Crystal	Space group	Functional	Result
monoclinic yttrium carbide (Y8C5)	C2/m	DFT (r2SCAN)	number of 4d electrons per yttrium atom in filled states 1.8; number of 2p electrons per carbon atom in filled states 3.4; occupied C 2p band center relative to the Fermi level -1.78 eV
rhombohedral indium tin oxide (InSnO2)	R-3m	DFT (r2SCAN)	product of resistivity and electron mean free path along the least favourable axis 166 ×10⁻¹⁶ Ω m²
rhombohedral rubidium sodium neptunium oxide (Rb2NaNp3O12)	R-3m	r2SCAN shifted to the HSE06 gap + SOC	long-wavelength index of refraction 2.05; electronic dielectric constant 4.21; index of refraction at 589 nm 2.21; long-wavelength birefringence 0.156; Δn at 589 nm 0.298; absorption threshold for vertical transitions at α = 1 μm⁻¹ 2.52 eV
RbNi2Se3	R-3m	DFT (r2SCAN)	E(VB) − E(VB−1) 0.00 eV
Pd8GaTe2	C2/m	DFT (r2SCAN)	interband ε_2 at 3 eV 9.9; interband ε_2 at 5 eV 6.3
rhombohedral calcium bismuth selenide (CaBi2Se4)	R-3m	hybrid DFT (HSE06)	theoretical VBM–CBM gap 1.3 eV
tetragonal Ti2Mo intermetallic	I4/mmm	DFT (r2SCAN)	volume 17 Å^3/atom
triclinic cesium lead chromium bromide (CsPb2CrBr8)	P-1	r2SCAN+U+rVV10	ΔH_f -1.2 eV/atom